First-principles data

r²SCAN+U run on delafossite silver cobaltite [R-3m] finished: formation energy = -0.94 eV per atom
DFT (r2SCAN) run on trigonal Th2ZrO6 [P-3m1] finished: formation energy = -3.96 eV per atom